Simulation summary

Al8BaSr (space group C2/m) by MACE-MPA-0 (machine-learned potential) => bulk modulus 55 GPa
wurtzite aluminum nitride (space group P63mc), point defect Zn_Al, 12.5% Zn-doped by PBEsol+D3 => calculated energy gap between occupied and unoccupied states 0.000 eV
wolframite-type zinc tungstate, (010) face, t_film = 11.6 Å by vdW-DF-cx => ionization potential (IP) 7.24 eV
HZO (space group P21/m), (010) face, t_film = 7.1 Å by r2SCAN+rVV10 => calculated bandgap energy 4.01 eV